Computed values

SnSi8C [R3m], at 6 GPa
functional: DFT-r2SCAN
N(E) within ~0.2 eV of E_F: 0.128 states/eV per atom